* SnPbSSe (P21/m): HSE06 hybrid DFT atomic volume 27.7 A^3/atom
* SnGa2NiAg2La3 (Amm2): HSE06 hybrid DFT atomic volume 23.3 A^3/atom
* Rb2ZnAsH (P21/m): DFT (PBEsol) atomic volume 27.7 A^3/atom
* Pb3ZnZr5 (P63/mcm): BEEF-vdW atomic volume 22.5 A^3/atom
* NbTiHf2N4 (I-4m2): r2SCAN meta-GGA atomic volume 10.9 A^3/atom
* Au2AsPO8 (C2): r²SCAN+D3(BJ) atomic volume 14.1 A^3/atom
* WTa2TeS5 (Cm): rev-vdW-DF2 atomic volume 20.6 A^3/atom
* Na2HOBr (P21/m): MACE-MPA-0+D3(BJ) (machine-learned potential) atomic volume 16.3 A^3/atom
* SnSSe (F-43m): PET-OMat-S+D3(BJ) (machine-learned potential) atomic volume 24.6 A^3/atom
* Ga2In2Au7 (C2/m): r2SCAN meta-GGA (remark: doubtful: it relaxed to a cell whose proportions differ from the given one's by over 8%) atomic volume 20.0 A^3/atom
* AlGa2NiRu2Ti3 (Amm2): AM05 atomic volume 14.2 A^3/atom
* PtMnGe (P-6m2): DFT (PBEsol) atomic volume 14.7 A^3/atom
* AuZr2C (Cmcm): DFT (PBEsol) atomic volume 16.2 A^3/atom
* ZnHg2Te3 (P3m1): Stillinger-Weber (force field) atomic volume 31.8 A^3/atom
* Zn3TiZr2 (P4/mmm): r2SCAN meta-GGA atomic volume 17.3 A^3/atom
* InMnCsCl6 (P312): PET-OMat-S (machine-learned potential) atomic volume 33.7 A^3/atom
* Lu3Sc3Se4S4 (P-1): r2SCAN meta-GGA atomic volume 22.6 A^3/atom
* InV5BC (Imm2): MACE-MPA-0 (machine-learned potential) atomic volume 12.4 A^3/atom
* Fr2MoOCl5 (I4mm): r2SCAN meta-GGA atomic volume 31.8 A^3/atom
* Cd2Pb3Sn3S8 (Pmm2): PET-OMat-S (machine-learned potential) atomic volume 24.8 A^3/atom
* Au4Ta2NbZr3 (Amm2): r2SCAN meta-GGA atomic volume 19.0 A^3/atom
* Ga4AlPSb4 (R3m): PET-OMAD-S (machine-learned potential) atomic volume 26.9 A^3/atom
* PtCo5Ni6 (Pm): EAM (force field) atomic volume 11.2 A^3/atom
* Ga3Al3N5P (P1): HSE06 hybrid DFT atomic volume 12.2 A^3/atom